{"formula": "reaction Ru(CH2C(CH)CH2)* → Ru* + CH2C(CH)CH2* on Ru/Si-terminated CsCl-type RuSi(110)", "xc": "optB88-vdW//rev-vdW-DF2", "remark": "this method puts whole depositions too far uphill", "energy of reaction with all species adsorbed separately [eV]": 1.11}
{"formula": "otherwise H-saturated Si(001)(2×1) containing SB steps without rebonding", "case": "reaction Br* + H* → HBr(g) (recombinative desorption) at two neighbouring atoms of a step's edge (Si-Br and Ge-H), 4.73 nm² cell", "xc": "HSE06-D3(BJ)//r2SCAN+rVV10", "remark": "not checked against measurements; a state with two lone dangling bonds may have a lower, spin-polarized form; its electronic state is in doubt", "reaction energy ΔEr to the isolated products [eV]": 2.97}
{"formula": "splitting of SiH3SiH2* into SiH3* and SiH2* on the Mo3Si(110) surface with silicon as the outermost layer", "xc": "RPBE//rev-vdW-DF2", "remark": "not checked against measurements; an adsorbate has partly split", "energy of reaction with all species adsorbed separately [eV]": -0.20}
{"formula": "amorphous Si3N4 with 4.3 NH2 and 4.3 NH per nm²", "case": "reaction N-H* + MoCl5 → N-MoCl4* + HCl, 1.16 nm² cell", "xc": "optB88-vdW//r2SCAN+rVV10", "remark": "not checked against measurements; its edge-sharing tetrahedra may be unusually reactive; one patch of a glass that a learned potential made; the slab has a lower form", "reaction energy between isolated reactants and isolated products [eV]": -0.72, "energy of the separated products relative to the separated reactants, with surface annealing [eV]": -0.87}
{"formula": "the reaction MoN(CO)* → Mo(CO)* + N* on Mo/N-terminated β-Mo2N(001)", "xc": "RPBE//rev-vdW-DF2", "remark": "this method puts whole depositions too far uphill", "energy of reaction with all species adsorbed separately [eV]": 0.47}
{"formula": "low-k organosilicate glass (SiCOH) with a 2:3 CH3:Si ratio (Si27C18O45H54 supercell)", "case": "reaction Si-O + CH3OH → Si-OCH3 + H-O of one molecule with one Si-O bond, at one 1.63 Å bond picked for a low transition state and for a low product, with the attacked Si bonded to 4 O, and the leaving O to 2 Si at an angle of 126° to the bond", "xc": "r2SCAN+rVV10", "remark": "this method missed its lab check on reaction energies; the glass is a bond-switching model", "product-state energy with the free molecule plus empty glass as the zero of energy (negative = more stable) [eV]": -0.57}
{"formula": "pristine TiN(100)", "case": "reaction HfCl4 → HfCl3* + Cl* at a full inhibitor layer of aniline (bound by aniline → C6H6N* + ½ H2; 4.5 per nm²), less one molecule per cell,, 1.78 nm² cell", "xc": "optB88-vdW//r2SCAN+rVV10", "remark": "not checked against measurements", "ΔE, separated reactants → adsorbed products [eV]": -2.61}
{"formula": "reaction of adsorbed TiBr2 with adsorbed H to form adsorbed TiBr and adsorbed HBr on the Al-terminated (110) facet of Al3Ti", "xc": "RPBE//rev-vdW-DF2", "remark": "this method puts whole depositions too far uphill; the program warned about an electronic state", "energy of reaction with all species adsorbed separately [eV]": 1.58}
{"formula": "the reaction SiFN(CH3)2* → SiN(CH3)2* + F* on Si-terminated NiSi2(111)", "xc": "r2SCAN+rVV10//rev-vdW-DF2", "remark": "not checked against measurements", "energy of reaction with all species adsorbed separately [eV]": -0.12}
{"formula": "cleavage of nitrogen from surface-bound CH3C(CH2)(CH3)N, with CH3C(CH2)CH3 and N both staying adsorbed, on TaSi2(10-12) terminated by silicon", "xc": "optB88-vdW//rev-vdW-DF2", "remark": "not checked against measurements; the surface itself rearranges", "energy of reaction with all species adsorbed separately [eV]": 0.23}
{"formula": "reaction Al(Me-amd)(CH3)2* → Al(Me-amd)(CH3)* + CH3* on Ru(0001)", "case": "Me-amd: N,N'-dimethylacetamidinate", "xc": "optB88-vdW//rev-vdW-DF2", "remark": "this method puts whole depositions too far uphill; a bond is so stretched that an adsorbate may be little more than its pieces", "energy of reaction with all species adsorbed separately [eV]": -0.54}
{"formula": "a-Si2N2O with mixed termination (1.7 NH2 + 3.4 OH + 3.4 NH per nm²)", "case": "reaction O-H* + B2H6 → O-BH2* + BH3* + H2 (with further changes of bonds), 1.18 nm² cell", "xc": "rev-vdW-DF2//r2SCAN+rVV10", "remark": "not checked against measurements; its edge-sharing tetrahedra may be unusually reactive; one patch of a glass that a learned potential made; other bonds change too; the slab has a lower form", "reaction energy between isolated reactants and isolated products [eV]": -0.42}
{"formula": "elementary step SiF3I* → SiF2I* + F* at the Ni/Si-terminated (111) surface of NiSi", "xc": "optB88-vdW//rev-vdW-DF2", "remark": "not checked against measurements", "energy of reaction with all species adsorbed separately [eV]": -1.22}
{"formula": "surface reaction CH3C(O)CC(CH2)O_ads → CH3C(O)CC(CH)O_ads + H_ads on single-crystal Ir(211)", "xc": "RPBE//rev-vdW-DF2", "remark": "not checked against measurements", "energy of reaction with all species adsorbed separately [eV]": -0.13}
{"formula": "surface reaction CHC(C)OH_ads → CHC(C)O_ads + H_ads on single-crystal Cu(111)", "xc": "r2SCAN+rVV10//rev-vdW-DF2", "remark": "not checked against measurements", "energy of reaction with all species adsorbed separately [eV]": 0.73}
{"formula": "the reaction CH2CH* → C2H2* + H* on Pt(111)", "xc": "optB88-vdW//rev-vdW-DF2", "remark": "not checked against measurements", "energy of reaction with all species adsorbed separately [eV]": 0.09}
{"formula": "dissociation step c-CH(SiH)CHCHCHCH(ad) → c-C5H5(ad) + SiH(ad) on the Si-terminated (011) facet of IrSi (axis convention b < a < c)", "xc": "r2SCAN+rVV10//rev-vdW-DF2", "remark": "not checked against measurements", "energy of reaction with all species adsorbed separately [eV]": 0.37}
{"formula": "surface reaction MoOCl4_ads → MoCl4_ads + O_ads on single-crystal Mo(321)", "xc": "r2SCAN+rVV10//rev-vdW-DF2", "remark": "this method puts whole depositions too far uphill", "energy of reaction with all species adsorbed separately [eV]": -0.71}
{"formula": "SiBr2I* → SiBrI* + Br* on the Si-terminated (10-11) surface of hexagonal MoSi2", "xc": "r2SCAN+rVV10//rev-vdW-DF2", "remark": "not checked against measurements; the surface itself rearranges", "energy of reaction with all species adsorbed separately [eV]": -0.89}
{"formula": "amorphous MoO3 with 4.1 OH per nm² (a model of molybdenum's native oxide)", "case": "reaction O-H* + Mo(NMe2)4 → O-Mo(NMe2)3* + HNMe2 (Mo(NMe2)4 = tetrakis(dimethylamido)molybdenum), 1.46 nm² cell", "xc": "rev-vdW-DF2//r2SCAN+rVV10", "remark": "not checked against measurements; its electronic state is in doubt; one patch of a glass that a learned potential made", "reaction energy between isolated reactants and isolated products [eV]": -2.61}
{"formula": "HfAl2O5 in non-crystalline form", "case": "reaction Al-O + H2O → Al-OH + H-O of one molecule with one Al-O bond, lowest found in a search over such bonds", "xc": "r2SCAN+rVV10", "remark": "this method missed its lab check on reaction energies; a learned potential made the glass; the search is unsure in glasses with a metal; the attacked bond doesn't fully break", "product-state energy with the free molecule plus empty glass as the zero of energy (negative = more stable) [eV]": -0.92}
{"formula": "Hf2Si2O5N2 in non-crystalline form", "case": "reaction Si-N + H2O → Si-OH + H-N of one molecule with one Si-N bond, at one 1.69 Å bond picked as typical, with the attacked Si bonded to 2 O and 2 N, and the leaving N to 3 Si at angles of 120° and 151° to the bond", "xc": "rev-vdW-DF2 on r2SCAN+rVV10 geometries", "remark": "the same calculation in r2SCAN+rVV10 missed its lab check on reaction energies; a learned potential made the glass; other bonds change too; the search is unsure in glasses with a metal; the attacked bond doesn't fully break", "product-state energy with the free molecule plus empty glass as the zero of energy (negative = more stable) [eV]": 0.69}
{"formula": "pristine RuAl(110) surface", "case": "etch step HCl(g) → Cl (on 2 Ru) + H (on 2 Ru) (HCl breaking its H-Cl bond), 1.00 nm² cell", "xc": "r2SCAN+rVV10", "remark": "not checked against measurements; a state may be no true minimum; r2SCAN+rVV10's magnetism here may be an artefact", "ΔE_rxn (separated reactants → product) [eV]": -2.31}
{"formula": "amorphous HfO2 with 6.7×10¹⁴ OH/cm²", "case": "reaction Ru(dmbd)(CO)3 → Ru(dmbd)(CO)2* + CO (Ru(dmbd)(CO)3 = tricarbonyl(2,3-dimethylbutadiene)ruthenium), 1.19 nm² cell", "xc": "r2SCAN+rVV10", "remark": "not checked against measurements; one patch of a glass that a learned potential made; other bonds change too", "ΔE, separated reactants → adsorbed products [eV]": 0.37, "reaction energy between isolated reactants and isolated products [eV]": 0.57, "energy required to desorb the gaseous product [eV]": 0.20}
{"formula": "elementary step CH3CCH2* → CH2CCH2* + H* at the Al/Ir-terminated (110) surface of IrAl", "xc": "r2SCAN+rVV10//rev-vdW-DF2", "remark": "not checked against measurements", "energy of reaction with all species adsorbed separately [eV]": -0.04}
{"formula": "conversion of adsorbed C5H4Et and one O adatom into the adsorbates cyclo[C(CHCH3)CHCHCHCH] and OH on Ni(111)", "xc": "RPBE//rev-vdW-DF2", "remark": "not checked against measurements", "energy of reaction with all species adsorbed separately [eV]": 0.22}
{"formula": "cleavage of hydrogen from surface-bound CH3CN, with CH2CN and H both staying adsorbed, on CoSi2(111) terminated by silicon", "xc": "r2SCAN+rVV10//rev-vdW-DF2", "remark": "not checked against measurements", "energy of reaction with all species adsorbed separately [eV]": 0.37}
{"formula": "H/Si(001)-(2×1)", "case": "reaction H* + H* → H2(g) (recombinative desorption; both atoms leave one Si atom) with both atoms from the first of two neighbouring top atoms that aren't dimerised (SiH-H and GeH-H), 2.36 nm² cell", "xc": "HSE06-D3(BJ)//r2SCAN+rVV10", "remark": "not checked against measurements", "reaction energy ΔEr to the isolated products [eV]": 1.63, "ΔE(ads. products), pre-desorption reaction energy [eV]": 1.77}
{"formula": "the reaction CHC(C)OH* → CHC(C)O* + H* on Rh(211)", "xc": "r2SCAN+rVV10//rev-vdW-DF2", "remark": "not checked against measurements; the slab's lower magnetic state isn't used", "energy of reaction with all species adsorbed separately [eV]": 0.13}
{"formula": "clean tungsten (110) surface", "case": "reaction [C4H7O]* + Mo(CO)6 → [C4H7O]Mo(CO)5* + CO at a full inhibitor layer of butanal (bound by butanal → C4H7O* + ½ H2; 4.0 per nm²), 1.48 nm² cell", "xc": "optB88-vdW//r2SCAN+rVV10", "remark": "not checked against measurements; the separated products may be too high", "reaction energy between isolated reactants and isolated products [eV]": 1.32}
{"formula": "elementary step AlClI* → AlCl* + I* at the Al/Sc-terminated (111) surface of Al3Sc", "xc": "r2SCAN+rVV10//rev-vdW-DF2", "remark": "this method puts whole depositions too far uphill", "energy of reaction with all species adsorbed separately [eV]": -0.32}
{"formula": "amorphous TiO2 with 4.1 OH per nm²", "case": "reaction O-H* + Ru(EtCp)2 → O-Ru(EtCp)* + EtCpH (Ru(EtCp)2 = bis(ethylcyclopentadienyl)ruthenium) at a full inhibitor layer of 3-hexyne (bound by hexyne + H* → C6H11*; 2.7 per nm²), less one molecule per cell,, 1.46 nm² cell", "xc": "HSE06-D3(BJ)//r2SCAN+rVV10", "remark": "not checked against measurements; one patch of a glass that a learned potential made", "ΔE, separated reactants → adsorbed products [eV]": 0.10}